We ran ωB97M-V//ωB97X-D3(BJ) on the gas-phase dissociative ionization e⁻ + AsH2(tBu) → AsH2 + tBu⁺ + 2 e⁻ (remark: not checked against measurements) and found that its thermochemical threshold energy at 0 K is 8.99 eV.
We ran a mean-field microkinetic model on rev-vdW-DF2 (worse than guessing on published processes) on the IrH(PF₃)₄–purge–SiH₂I₂–purge sequence for thermal ALD of IrSi on the Si-terminated IrSi(011) substrate (lattice constants b < a < c) (doses: 10 Pa for 2 s then 100 Pa for 10 s, with 5 s purges) (remark: this model missed its lab check; growth from the precursor alone may be false; saturation is unsure, as dense layers rebuild the surface; no growth of IrSi; that may be false, as this functional puts deposition too far uphill) and found that its net Ir growth per cycle (100 °C) is 0.00 atoms/nm² and its net Si growth per cycle (100 °C) is 0.00 atoms/nm².
We ran r2SCAN+rVV10//rev-vdW-DF2 on the dissociation of SiCl₂I₂* into SiClI₂* and Cl* on the Si-terminated TiSi(210) surface (lattice parameters b < c < a) (remark: the same calculation in rev-vdW-DF2 missed its lab check; an adsorbate has partly split; it probably has a faster way to split; no saddle was found on the path) and found that its energy of the proposed path's top above the adsorbed reactant is 0.28 eV.
When an O atom (bonded to 1 In and 2 Ga at 1.81 to 2.12 Å) (the lower in coupling of 2 such) in indium gallium oxide (amorphous, 1 In per 1 Ga) (defect-free, quenched sample 4) is calculated with r2SCAN (remark: such values missed their lab check; a learned potential made the glass), the quadrupole coupling C_Q of ¹⁷O is 4.05 MHz and the field-gradient asymmetry η is 0.57.